Q: What does PBEsol give for V₂MoRu [Fm3̄m]?
A: The formation energy is -0.26 eV/atom.

Q: What does r2SCAN give for CuIn₂AsTe₂ [Cc]?
A: The formation energy is -0.36 eV/atom.